We ran r2SCAN on β-Sn3N4 (P63/m) (remark: doubtful) and found that its directionally averaged hole effective mass (harmonic mean) is 2.594 mₑ.
When the (100) surface of C54 TiGe2 (Fddd) (5.0 Å film) is calculated with PBEsol, the density of electronic states g(E) within roughly 0.2 eV on either side of the Fermi level is 0.706 states/eV per atom.